{"compound": "Zr2Ga", "space_group": "P63/mmc", "method": "HSE12s", "calculated E_gap [eV]": 0.0, "measured": "Zr2Ga (C16, I4/mcm): band gap 0 eV (a metal, no gap)"}
{"compound": "Ca2SnZn", "space_group": "P4/mmm", "method": "PBEsol", "mean density of states in a window of roughly ±0.4 eV centred on EF [states/eV per atom]": 0.425}